Calculated properties

V2NAs (P63/mmc) / r²SCAN / energy of formation -0.8 eV per atom
cubic Ni2GeS4 (Fd-3m, No. 227) / OFR2 / density of states within about 0.4 eV of the Fermi level 0.707 states/eV per atom